Compound  Symmetry  Case  Functional  Enthalpy of formation [eV/atom]  measured
tetragonal HoTl$_2$In$_5$  P4/mmm, #123  -  DFT-r2SCAN  -0.2  -
orthorhombic Cs$_4$AgGaTe$_4$  I222, #23  -  DFT-r2SCAN  -1.0  -
rhombohedral ScZrS$_2$  R$\bar{3}$m, #166  -  DFT-r2SCAN  -1.8  -
monoclinic LiSi$_2$P$_5$  P2$_1$/m, #11  -  r2SCAN+rVV10  -0.3  -
orthorhombic cobalt oxyhydroxide  Pnnm, #58  non-spin-polarized  r2SCAN+U  -1.2  -
KZr2Te6  Immm  -  r2SCAN+rVV10  -1.0  -
monoclinic CaPO$_3$  C2/m, #12  -  DFT-r2SCAN  -2.9  -
triclinic TeF$_5$  P1, #1  -  r2SCAN+D4  -2.2  -
cubic germanium monosulfide  P2$_1$3, #198  -  r2SCAN+rVV10  -0.2  GeS (orthorhombic, Pnma): formation enthalpy = -69 kJ/mol, or -0.358 eV/atom
rhombohedral Zn$_2$VPO$_6$  R3, #146  -  r2SCAN+U  -2.0  -
monoclinic IrSb$_2$  P2$_1$/c, #14  -  DFT-r2SCAN  -0.4  -
trigonal Al$_2$ZrTe$_4$Br$_2$  P$\bar{3}$m1, #164  -  r2SCAN+D4  -0.9  -